Within HSE06, LiLaCdSb2 (space group Cmc21) is found to have a theoretical bandgap energy of 0.08 eV.
Within HSE06, SnK2Te2 (space group Immm, no. 71) is found to have a theoretical bandgap energy of 0.00 eV.